At the HSE06 level, NiPdAu₂O₄ (space group C2/m, No. 12) shows a calculated least direct gap of 0.77 eV. According to r2SCAN+U, Sr₂AlUO₆ (space group Fm3̄m, No. 225) has an electrons per atom (filled shells, Al 3p) of 0.7, a band centre from the valence band top (filled shells, Al 3p) of -4.55 eV, an electrons per atom (filled shells, U 6d) of 1.8, a band centre from the valence band top (filled shells, U 6d) of -4.14 eV, an electrons per atom (filled shells, U 5f) of 2.6 and a band centre from the valence band top (filled shells, U 5f) of -1.75 eV. According to r2SCAN, Sc₃Rh₂Ga₉ (space group Immm, No. 71) has a mean Bader charge (Sc) of 1.53 e, a mean Bader charge (Rh) of -0.99 e and a mean Bader charge (Ga) of -0.29 e. At the r2SCAN level, Zr₄AuZn₅ (space group C2/m, No. 12) shows a width of hyperbolic range of 0.00 eV and a mean interband ε2 from 800 to 2500 nm of 39.